Calculated properties

ordered Mg0.5Zn0.5S (space group P-4m2), under biaxial strain of +2% in the (001) plane | hybrid DFT (HSE06) | calculated bandgap: 3.5 eV
Ti2NbV2Fe (space group C2/m), (100) plane strained biaxially by -4.5%, remaining dimensions unchanged | DFT (r2SCAN) (remark: without LO-TO splitting) | highest-frequency Γ mode without LO–TO splitting: 441 cm^-1
MnNi5 (space group Cmmm) | hybrid DFT (HSE06) | calculated bandgap: 0.0 eV
ZrNbMoCu (space group F-43m), on the lattice of ZrNbMoIr | DFT (PBEsol) | electron-phonon coupling parameter: 0.563 | conduction-electron mean free path at 300 K: 3.562 nm
YPtAg (space group Cmcm) | DFT (PBEsol) | lowest zone-center optical phonon frequency (negative if imaginary): 71.12 cm^-1 | electron-phonon coupling parameter: 0.213 | conduction-electron mean free path at 300 K: 13.20 nm
GaAl6P7 (space group I-4m2) | HSEsol | calculated bandgap: 2.2 eV
Na2AcYTe2S2 (space group P2/m) | r2SCAN+D3(BJ) | atomic volume: 30 Å³/atom
ordered AgCd0.5Zn1.5GaS4 (space group P1) | DFT (r2SCAN) | ΔHf: -0.8 eV/atom